First-principles data

crystal & symmetry & functional & plasma energy of the free electrons [eV] \\
\hline
LiRhIn2 & Fm-3m & r²SCAN, from the optical spectrum & 7.14 \\
indium monotelluride & Fm-3m & r²SCAN+rVV10, from the optical spectrum & 6.80 \\